First-principles data

Within r2SCAN on HSE06 geometries, the Y(Hf)-Cu(i) associate in monoclinic HfO2 (P2_1/c, No. 14) (charge +1, spin 1/2, about C1 symmetry, nucleus: O with 1 Cu at 1.92 Å and 3 Hf at 2.14 to 2.21 Å, 1.92 Å from the atom with the most spin) (remark: in a test radical the isotropic part was over 25% off the all-electron value) is found to have an isotropic ¹⁷O HFCC of -44.0 MHz and an axial component of the ¹⁷O hyperfine tensor, (A∥ − A_iso)/2 of -18.5 MHz.